Simulation summary

SiHF adsorbed on the Mo (321) facet; rev-vdW-DF2; shortest bond from adsorbate Si to surface Mo: 2.53 Å; shortest bond from adsorbate H to surface Mo: 1.84 Å; F-Si bond length within the adsorbate: 1.64 Å; Si-H bond length within the adsorbate: 1.73 Å